Computed values

Q: What does DFT-r2SCAN give for Ti₆FeCo (I4/mmm, tetragonal)?
A: The mean Bader basin volume (Ti) is 14.2 Å³, the mean Bader basin volume (Fe) is 18.2 Å³ and the mean Bader basin volume (Co) is 18.1 Å³.

Q: What does r2SCAN+rVV10 give for Eu(H2PO4)2 (P1)?
A: The other spins edge below the valence band top is 5.48 eV and the other spins edge above the conduction band bottom is 0.14 eV.

Task: estimate the DFT-r2SCAN result for YAgGa2Al (I-4m2).
Answer: states at the Fermi level 0.19 per eV per atom

Q: What does DFT-r2SCAN give for CrTi₆S₁₂ (C2/m, monoclinic)?
A: The field gradient Vzz (Cr) is -1.37 ×10²¹ V/m², the field gradient's asymmetry (Cr) is 0.28, the quadrupole coupling size (Cr) is 4.97 MHz and the highest NQR line (Cr) is 2.52 MHz.

Q: What does DFT-r2SCAN give for CoNi4Pd3 (I4/mmm)?
A: The mean Bader charge (Co) is 0.34 e, the mean Bader charge (Ni) is 0.16 e and the mean Bader charge (Pd) is -0.33 e.

Task: estimate the DFT-r2SCAN result for Ti2VIr (P4/mmm).
Answer: mean Bader basin volume (Ti) 10.5 Å³, mean Bader basin volume (V) 16.6 Å³ and mean Bader basin volume (Ir) 22.5 Å³

Q: What does DFT-r2SCAN give for Sc₆Ge₂SbSe₃ (C2/m, monoclinic)?
A: The nearest neighbours (Sc–Ge) is 2.69 Å, the nearest neighbours (Sc–Se) is 2.74 Å and the nearest neighbours (Sc–Sb) is 2.84 Å.

Task: estimate the DFT-r2SCAN result for NbNi₂B₂ (I4/mmm, tetragonal).
Answer: permittivity at 633 nm (ε1) -0.99 and permittivity at 633 nm (ε2) 22